formula  space group  case  method  result
BaNiAtO6  C2  for T = 600 K  r2SCAN+U  phonon thermal conductivity (κph) 2.2 W m⁻¹ K⁻¹; κ_lat without phonon-isotope scattering 2.2 W m⁻¹ K⁻¹; lattice thermal conductivity κL for 100 nm grains 1.8 W m⁻¹ K⁻¹; lattice thermal diffusivity 0.87 mm²/s; volumetric heat capacity at constant volume 2.50 MJ/(m³ K); heat-capacity-weighted anharmonic phonon linewidth as a percentage of frequency 3.9
Ca5Zr3F22  P2_12_12  -  r²SCAN  frequency of the strongest Raman-active phonon 548 cm-1; Raman peak area percent (strongest line) 30; Raman scattering efficiency S of the strongest mode 22 ×10⁻⁹ per cm per sr; spectrally integrated Raman efficiency (all bands) 72 ×10⁻⁹ per cm per sr; average electronic contribution to the dielectric constant 2.47